Calculated properties

ωB97X-D3(BJ) run on gaseous RhI(CO)3⁻, doublet, anion of: tricarbonyliodorhodium finished: Hirshfeld charge on the Rh atom = 0.06 e, Hirshfeld charge on the I atom = -0.49 e, least positive Hirshfeld charge on one carbonyl ligand = -0.21 e, most positive Hirshfeld charge on one carbonyl ligand = -0.18 e, Hirshfeld spin population on the Rh atom = 0.44, Hirshfeld spin population on the I atom = 0.10
ωB97X-D3(BJ) run on gaseous Rh(NMe2)3, name: tris(dimethylamido)rhodium finished: Hirshfeld charge on the Rh atom = 0.36 e, Hirshfeld charge on each dimethylamido ligand = -0.12 e
ωB97X-D3(BJ) run on gaseous RhBr(CO)⁺, doublet, cation of: bromo(carbonyl)rhodium finished: Hirshfeld charge on the Rh atom = 0.74 e, Hirshfeld charge on the Br atom = 0.04 e, Hirshfeld charge on the carbonyl ligand = 0.22 e, Hirshfeld spin population on the Rh atom = 1.02, Hirshfeld spin population on the Br atom = -0.04, Hirshfeld spin population on the carbonyl ligand = 0.02
ωB97X-D3(BJ) run on gaseous RhCp(py), name: (cyclopentadienyl)(pyridine)rhodium finished: Hirshfeld charge on the Rh atom = 0.34 e, Hirshfeld charge on the cyclopentadienyl ligand = -0.11 e, Hirshfeld charge on the pyridine ligand = -0.23 e
ωB97X-D3(BJ) run on gaseous Rh(C5Me5)(CO)⁻, doublet, anion of: carbonyl(pentamethylcyclopentadienyl)rhodium finished: Hirshfeld charge on the Rh atom = 0.05 e, Hirshfeld charge on the pentamethylcyclopentadienyl ligand = -0.63 e, Hirshfeld charge on the carbonyl ligand = -0.42 e, Hirshfeld spin population on the Rh atom = 0.72, Hirshfeld spin population on the pentamethylcyclopentadienyl ligand = 0.16, Hirshfeld spin population on the carbonyl ligand = 0.12
ωB97X-D3(BJ) run on gaseous Rh(CO)(CNMe)⁺, singlet, cation of: carbonyl(methyl isocyanide)rhodium (remark: a ground state's spin is unsure) finished: Hirshfeld charge on the Rh atom = 0.54 e, Hirshfeld charge on the carbonyl ligand = 0.12 e, Hirshfeld charge on the methyl isocyanide ligand = 0.34 e
ωB97X-D3(BJ) run on gaseous RhCp(CO)2⁻, doublet, anion of: dicarbonyl(cyclopentadienyl)rhodium finished: Hirshfeld charge on the Rh atom = 0.16 e, Hirshfeld charge on the cyclopentadienyl ligand = -0.58 e, Hirshfeld charge on each carbonyl ligand = -0.29 e, Hirshfeld spin population on the Rh atom = 0.46, Hirshfeld spin population on the cyclopentadienyl ligand = 0.21, Hirshfeld spin population on each carbonyl ligand = 0.15
ωB97X-D3(BJ) run on gaseous Rh(NH3)⁺, triplet, cation of: amminerhodium finished: Hirshfeld charge on the Rh atom = 0.67 e, Hirshfeld charge on the ammine ligand = 0.34 e, Hirshfeld spin population on the Rh atom = 1.95, Hirshfeld spin population on the ammine ligand = 0.05